First-principles data

TiNiSi (F-43m) was studied in DFT (PBE), where its directionally averaged hole effective mass (harmonic mean) equals 1.127 mₑ, its G$_{VRH}$ equals 93.32 GPa, its E$_{VRH}$ equals 233.8 GPa, its single-crystal elastic constant C11 equals 264.9 GPa and its single-crystal elastic constant C12 equals 103.7 GPa. Within DFT (PBEsol), a 2D slab of molybdenum disulfide (ε = +3% along the shortest lattice translation, zero transverse strain) is found to have a directionally averaged hole effective mass (harmonic mean) of 2.038 mₑ, a strain energy per atom of 10.83 meV per atom and a σ$_{2D}$ (uniaxial, tensile positive) of 3.887 N/m. K$_{4}$AgAuBi$_{2}$ (C2/m, No. 12) (-0.5% (100) biaxial strain) was studied in DFT (PBE), where its directionally averaged hole effective mass (harmonic mean) equals 1.163 mₑ, its strain energy per atom equals 0.176 meV per atom and its average in-plane normal stress (+ tensile, − compressive) equals -0.114 GPa. Al$_{3}$PAs$_{2}$ (P3m1, No. 156) was studied in DFT (PBE), where its directionally averaged hole effective mass (harmonic mean) equals 0.267 mₑ, its G$_{VRH}$ equals 42.12 GPa, its E$_{VRH}$ equals 105.8 GPa, its single-crystal elastic constant C11 equals 136.0 GPa and its single-crystal elastic constant C12 equals 44.33 GPa. Within DFT (PBEsol), lithium aluminum telluride (I$\bar{4}$2d, No. 122) is found to have a directionally averaged hole effective mass (harmonic mean) of 0.396 mₑ, a G$_{VRH}$ of 12.48 GPa, an E$_{VRH}$ of 32.85 GPa, a single-crystal elastic constant C11 of 41.48 GPa and a single-crystal elastic constant C12 of 20.15 GPa. alpha-sodium disulfide (P$\bar{6}$2m, No. 189) (uniaxial [11$\bar{2}$0] strain of +1%) was studied in DFT (PBEsol), where its directionally averaged hole effective mass (harmonic mean) equals 1.004 mₑ, its strain energy per atom equals 0.186 meV per atom and its σ (uniaxial, tension positive) equals 0.435 GPa. ScGa$_{3}$O$_{6}$ (Cm, No. 8) (+1% (001) biaxial strain) was studied in DFT (PBEsol) (remark: doubtful), where its directionally averaged hole effective mass (harmonic mean) equals 1.159 mₑ. Within DFT (PBE), ScInGa2O6 (Cm) (+3% biaxial strain in the (001) plane) (remark: doubtful) is found to have a directionally averaged hole effective mass (harmonic mean) of 3.903 mₑ. Within PBE+D3(BJ), Ga$_{3}$TeSe$_{2}$ (Cm, No. 8) (-3.6% (001) biaxial strain) is found to have a directionally averaged hole effective mass (harmonic mean) of 0.145 mₑ, a strain energy per atom of 16.77 meV per atom and an average in-plane normal stress (+ tensile, − compressive) of -2.945 GPa. Ge$_{3}$Si$_{3}$N$_{8}$ (P$\bar{6}$, No. 174) (+0.5% (0001) biaxial strain) was studied in DFT (PBEsol) (remark: doubtful), where its directionally averaged hole effective mass (harmonic mean) equals 3.576 mₑ. Within PBE+D3(BJ), Al$_{2}$SeS (R3m, No. 160) (+1.2% (0001) biaxial strain) is found to have a directionally averaged hole effective mass (harmonic mean) of 0.500 mₑ, a strain energy per atom of 2.386 meV per atom and an average in-plane normal stress (+ tensile, − compressive) of 1.417 GPa. ScIn$_{2}$GaN$_{4}$ (Cm, No. 8) (-1% (001) biaxial strain) was studied in DFT (LDA) (remark: doubtful), where its directionally averaged hole effective mass (harmonic mean) equals 1.110 mₑ. Within DFT (PBEsol), Tl$_{2}$InI$_{3}$ (Cmmm, No. 65) (1.5 GPa) is found to have a directionally averaged hole effective mass (harmonic mean) of 0.273 mₑ. Within DFT (PBE), zinc-blende aluminum arsenide (F$\bar{4}$3m, No. 216) (+2.4% strain along the [001] axis, no transverse cell relaxation) is found to have a directionally averaged hole effective mass (harmonic mean) of 0.220 mₑ, a strain energy per atom of 4.254 meV per atom and a σ (uniaxial, tension positive) of 2.443 GPa. Zn$_{4}$Sn$_{2}$SiGeN$_{8}$ (P1, No. 1) (-3% biaxial strain parallel to (001), zero out-of-plane strain) was studied in PW91, where its directionally averaged hole effective mass (harmonic mean) equals 0.509 mₑ. Within DFT (PBEsol), Li2TaNbO6 (C2) (remark: doubtful) is found to have a directionally averaged hole effective mass (harmonic mean) of 1.443 mₑ. InAl$_{3}$O$_{6}$ (Cm, No. 8) (-0.8% (001) biaxial strain) was studied in DFT (PBEsol) (remark: doubtful), where its directionally averaged hole effective mass (harmonic mean) equals 2.517 mₑ. Within mBJ, ScAl$_{3}$O$_{6}$ (Cm, No. 8) is found to have a directionally averaged hole effective mass (harmonic mean) of 2.586 mₑ. alpha-lithium aluminate (3 GPa) was studied in DFT (PBE), where its directionally averaged hole effective mass (harmonic mean) equals 1.758 mₑ. Within PBEsol+U, MgMnSeTe (Pmm2, No. 25) (remark: not the ground state) is found to have a directionally averaged hole effective mass (harmonic mean) of 0.329 mₑ, a G$_{VRH}$ of 12.41 GPa, an E$_{VRH}$ of 34.01 GPa, a largest atomic spin magnetic moment of 4.563 μ_B, a VRH Poisson's ratio of 0.370 and a longitudinal sound velocity v$_{l}$ (polycrystalline) of 3.851 km s⁻¹. Mg$_{3}$Cd$_{2}$Zn$_{3}$O$_{8}$ (P3m1, No. 156) (uniaxial [1$\bar{1}$00] strain of -1.5%) was studied in PBE+D3, where its directionally averaged hole effective mass (harmonic mean) equals 0.792 mₑ. Within DFT (LDA), SiSn (P3m1, No. 156) (-1% (0001) biaxial strain) is found to have a directionally averaged hole effective mass (harmonic mean) of 0.151 mₑ, a strain energy per atom of 2.623 meV per atom and an average in-plane normal stress (+ tensile, − compressive) of -1.657 GPa. Within DFT (LDA), CdAl2O4 (Fd-3m) (on the lattice of ZnAl2O4) (remark: doubtful) is found to have a directionally averaged hole effective mass (harmonic mean) of 0.756 mₑ. Within DFT (PBEsol), KScSTe (Pmm2, No. 25) (remark: doubtful) is found to have a directionally averaged hole effective mass (harmonic mean) of 0.663 mₑ.